Formula, Symmetry, System, Theory, Remark, Result
BaSnO3, Pm-3m, "cubic perovskite structure, in tension along [111], other stresses relaxed", r2SCAN meta-GGA, not checked against measurements; approximate; only a few wavevectors were tested, Cauchy stress at the first lattice instability (soft-phonon type) 21.3 GPa; engineering strain at which the crystal first becomes unstable in tension 10.2 %
CoAl, "Pm-3m, No. 221", [100] compression with full transverse and shear relaxation, r2SCAN meta-GGA, "not checked against measurements; run without spin, though a magnetic state lies lower at the highest stress; approximate; only a few wavevectors were tested", σ_true at first loss of stability (elastic instability) 29.0 GPa; engineering compression strain at which the crystal first becomes unstable 7.4 %
SnS2, "P-3m1, No. 164", "1T, tension along [10-10], other stresses relaxed", r2SCAN+rVV10, not checked against measurements; approximate; only a few wavevectors were tested, Cauchy stress at the first lattice instability (soft-phonon type) 10.1 GPa; engineering strain at which the crystal first becomes unstable in tension 12.5 %
TiO2, "P4_2/mnm, No. 136", "rutile-type, [001] shear of (010) planes, otherwise stress-free", r2SCAN meta-GGA, not checked against measurements; approximate; only a few wavevectors were tested, Cauchy stress at the first lattice instability (soft-phonon type) 2.95 GPa; engineering shear strain at the onset of instability 2.3 %